Calculated properties

| Crystal | Symmetry | Case | Theory | Remark | Result |
|---|---|---|---|---|---|
| o-HfO2 | Pca2_1 | (V_{Hf} + V_{O}) complex, charge -1, spin 1/2, on the O site with 3 Hf at a mean 2.10 Å, about C1 symmetry, nucleus: Hf with 8 O at 2.05 to 2.71 Å, 2.71 Å from the atom with the most spin | HSE06 hybrid DFT | this charge is never the stable one; the electron may be partly the host's own; the isotropic part lacks core polarization | smallest-magnitude principal value of the ¹⁷⁷Hf hyperfine tensor -7.38 MHz; ¹⁷⁷Hf A-tensor eigenvalue of intermediate magnitude -7.99 MHz; hafnium-177 hyperfine interaction tensor eigenvalue farthest from zero -8.89 MHz |
| a-InZnO (In:Zn = 1:2) | - | O atom (neighbours Zn at 1.94 Å (which has 4 O), Zn at 1.95 Å (4 O), Zn at 2.02 Å (4 O), In at 2.30 Å (4 O); 3.5 Å from the defect) at an O vacancy (charge +1; the missing O was bonded to 1 In and 3 Zn; nearest metals In at 2.2 Å, Zn at 2.4 Å, Zn at 2.5 Å, Zn at 2.6 Å and Zn at 3.3 Å) | LAK on r2SCAN geometries | a learned potential made the glass; the structure isn't a minimum in HSE06; it may ionize in a larger cell; this form is never the stable one in HSE06 | spin-up minus spin-down s-electron count in the atomic PAW sphere 0.007 electrons; np↑ − np↓ within the atomic PAW sphere 0.067 electrons |
| adsorbate-free Rh (111) facet | - | Ti atom (in Cl3Ti; bonded to 3 Cl, and to 3 Rh of the surface) of the adsorbed product of the step TiCl4 → TiCl3* + Cl*, 1.01 nm⁻² coverage | r2SCAN on r2SCAN+rVV10 geometries | the product may have lower forms | net Bader charge of the titanium atom in the ground state 1.73 e; atoms-in-molecules (AIM) charge on Ti with the core vacancy present and its charge counted 1.39 e; adsorbate's uptake of Bader electrons in response to core ionisation (overstates the charge transfer) 1.19 |
| surface reaction MoO(CH3)Cl3_ads → MoOCl3_ads + CH3_ads over Mo(110) | - | - | harmonic transition-state theory on r2SCAN+rVV10//rev-vdW-DF2 | the same calculation in rev-vdW-DF2 missed its lab check on barriers; a lower path, on which other bonds change too, may exist; a reactant or product has no intact minimum | log10 of the reverse rate coefficient in s⁻¹ per surface site at 300 °C, for unit coverages of the reacting species -4.7 |
| third intermediate in the aqueous cleavage of the Si-O bond of Si(OH)F2-OSiH3 (a cluster model of SiO2) by HF2⁻ with NH4⁺ | - | 3 further explicit waters, etchant at 1 mol/L, its parts already together, associative path; at this point: adduct | ωB97M-V/SMD//B3LYP-D4 | - | Wiberg bond order (WBO) of the silicon–oxygen bond to the leaving group 0.49; IAO charge on the central Si atom 1.95 e; IAO-derived partial atomic charge on the O being displaced -0.97 e |
| rutile TiO2 with 2 Ti replaced by Sc and 1 oxygen vacancy in a supercell of 8 formula units | - | lowest-energy ordering sampled, (001) thin film, biaxial misfit strain of -2%, Imm2 structure, undistorted rutile axes labeled so that a ≤ b, clamped single domain at 0 K | DFT-LDA | the same calculation in r2SCAN+rVV10 missed its lab check; undoped rutile TiO2 comes out much too soft | min. principal dielectric constant (static) 25.0; second-largest principal static dielectric constant 41.2; maximum principal static relative permittivity 46.7 |
| 4H-SiC (P63mc) with P on 2.08% of the Si sites (1.0×10²¹ cm⁻³) | - | periodic array of neutral dopants, site beside 4 C (quasi-cubic), at the undoped r2SCAN lattice, site symmetry 3m, no spin-orbit coupling | LAK on r2SCAN geometries | the same calculation in HSE06 missed its lab check; another form is close in energy, and other methods may prefer it | Fermi level position with respect to the valence band edge (EF − Ev) 3.302 eV; conduction-electron optical mass m_opt 0.453 m_e; bare plasma energy 1.75 eV |
| Au(111) (clean surface) | - | ordered monolayer of the carboxylic acid C5H10O2 (R-COOH → RCOO* + ½ H2, R = butyl), 1-molecule cell, 4.58 molecules/nm² | rev-vdW-DF2 | this kind of calculation missed its lab check; such tilts were far too large; without the herringbone reconstruction | chain tilt angle from the surface normal 40 deg |
| aqueous conversion of [TiO(C3H2O4)(H2O)3] (distorted octahedral, singlet, ligand bound by 2 carboxyl O) to [Ti(C3H3O4)(OH)3(H2O)] (octahedral, singlet, ligand bound by 2 carboxyl O, protonated at carboxyl O) | - | balanced by liquid water; ligand, in any protonation state: malonate | r2SCAN-D4/SMD//B3LYP-D4 with no outer waters | not checked against measurements | standard Gibbs free energy change at 25 °C -0.1 kJ/mol |
| adsorbate-free Ir (111) facet | - | surface Ir atom (bonded to 9 Ir, and to C of the adsorbate; 0.1 Å above the adsorbate-free surface's top heavy atom) beside intact adsorbed acetylacetone (enol), 0.98 nm⁻² coverage | r2SCAN ΔSCF on r2SCAN+rVV10 geometries | its lab check passed, but had no case like this | Ir 4f7/2 core-level binding energy (CLBE, Fermi-level reference, aligned to one measured peak) 60.38 eV; ΔEB(Ir 4f7/2) relative to the substrate line -0.43 eV; initial-state part of BE(Ir 4f7/2) − BE(substrate Ir 4f7/2) -0.54 eV; final-state term of ΔEB(Ir 4f7/2) relative to the substrate peak 0.11 eV |
| bare (111) face of copper | - | reaction RuCpEt(CO)2 → Ru(C5H5)Et(CO)* + CO* (RuCpEt(CO)2 = dicarbonyl(cyclopentadienyl)(ethyl)ruthenium), 0.88 nm² surface unit cell, gas-phase pressure of 10 Pa | transition-state theory on optB88-vdW//r2SCAN+rVV10 | r2SCAN+rVV10 missed its lab check on sticking probabilities | Arrhenius activation energy of the surface reaction starting from the adsorbed state at 250 °C 0.55 eV; log10(k/s⁻¹) from the adsorbed state at 250 °C 6.3; lg(k_rev/s⁻¹), T = 250 °C 8.4; log10 of the gross forward rate per site in s⁻¹ at 250 °C, not corrected for the reverse reaction 0.4 |
| Cl on Se's site beside Cl on Se's site in the same plane in free-standing monolayer 2H-WSe2 | - | - | rev-vdW-DF2 | such values missed their lab check | (0/-1) acceptor level above the valence band 1.57 eV; (0/-1) acceptor level below the conduction band 0.03 eV; (0/-1) charge transition level relative to the vacuum level -3.75 eV |
| SiH2OCH(CH3)2* dissociation into SiHOCH(CH3)2* and H* on the Si-terminated C49-TiSi2(021) surface (a < c < b) | - | - | optB88-vdW//rev-vdW-DF2 | not checked against measurements; the surface itself rearranges | ΔE_rxn (species adsorbed separately) -0.05 eV |
| the gas-phase reaction TiCp2Me2 + NH3 → TiCp2Me(NH2) + CH4 | - | - | CCSD(T)//PBE0-D3(BJ) | not checked against measurements; the barrier from the reactants' complex may be much higher | single-step enthalpy barrier at 298 K from separated reactants 125.2 kJ/mol |
| a-InGaO (In:Ga = 1:1) | - | O vacancy holding one H (charge 0; as H on metal; the missing O was bonded to 3 Ga; nearest metals Ga at 1.8 Å, In at 2.0 Å, Ga at 2.7 Å, Ga at 3.3 Å and Ga at 3.4 Å) | HSE06 hybrid DFT | not checked against measurements; a learned potential made the glass | Eq − ½(E_(q−1) + E_(q+1)) (> 0: charge state q never stable) 1.61 eV |
| clean RuAl(110) | - | C atom (bonded to 3 H and C; one of 4 alike) of intact adsorbed SiH3(NiPr2), 1.00 nm⁻² coverage | RPBE ΔSCF on r2SCAN+rVV10 geometries | its lab check passed, but had no case like this; at best metastable, as a reacted form is lower; the hole is probably overscreened in this small cell | C 1s core-level binding energy (CLBE, Fermi-level reference, aligned to one measured peak) 284.89 eV |
| cubic AlPd | P2_13 | (110) surface plane, outer planes as cut: Al/AlPd/Pd/Pd at depths of 0.0/0.7/1.4/1.7 Å | r2SCAN+rVV10//rev-vdW-DF2 | not checked against measurements | electron work function 4.66 eV |
| a free-standing (010) film of 8 cation layers cut from monoclinic (P21/c) Hf0.5Zr0.5O2 | - | Hf and Zr in alternate planes, bare | r2SCAN on r2SCAN+rVV10 geometries | not checked against measurements | E_surf (mean of both faces) 1.49 J m-2; relative energy with the bulk monoclinic (P21/c) phase set to zero 307.9 meV per cation; absolute value of the vacuum-level discontinuity across the film 0.03 eV |
| organosilicate glass (SiCOH) with CH3/Si = 1 (Si22C22O33H66 model) | - | one Ne atom, energetically preferred site in one glass model, centered 2.65 Å from the nearest atom of the unperturbed network, closest approach Ne–H at 2.66 Å | rev-vdW-DF2 on r2SCAN+rVV10 geometries | not checked against measurements; the glass is a bond-switching model | insertion energy (from the gas phase, negative when bound) -0.11 eV |
| SiMe4 adsorbed on bare Si(100), with buckled dimers (p(2×2)) | - | not dissociated, surface concentration 0.85E14 cm-2 | ωB97M-V//r2SCAN+rVV10 | the same calculation in r2SCAN+rVV10 missed its lab check | electronic adsorption energy ΔE_ads, exothermic negative -0.60 eV |
| single gas-phase pair of neutral S and Tc atoms | - | lowest electronic state found, unrestricted calculation | scalar-relativistic r2SCAN | - | net number of unpaired electrons at 1.2 Å 1; net number of unpaired electrons at 1.3 Å 1; net number of unpaired electrons at 1.4 Å 1; net number of unpaired electrons at 1.5 Å 1; net number of unpaired electrons at 1.6 Å 5; net number of unpaired electrons at 1.8 Å 5 |
| gas-phase dissociation MoOCl(OMe) → MoOCl + OCH3 | - | - | ωB97M-V//ωB97X-D3(BJ) | not checked against measurements | ΔE_diss(0 K) 4.06 eV |
| extra Al atom in PSG with P:Si = 1:8 | - | charge state +1, averaged over the lowest-energy site in each cell | r2SCAN meta-GGA | this method missed its lab check; the glass is a bond-switching model | shortest Al–X distance (X = any atom) 1.71 Å |
| short-circuited Mo(110)/Hf0.5Zr0.5O2(001)/Mo(110) capacitor with a polar Pca2_1 film | - | t = 8 cation layers, ordered alloy, bcc Mo strained to film, monodomain, abrupt interfaces, P = 0 for cubic fluorite, +1/2 O per outermost cation at top interface, P down (away from top) | LDA on r2SCAN+rVV10 geometries | not checked against measurements | out-of-plane electric field in the film (negative when opposite to the polarization) -0.2 MV/cm |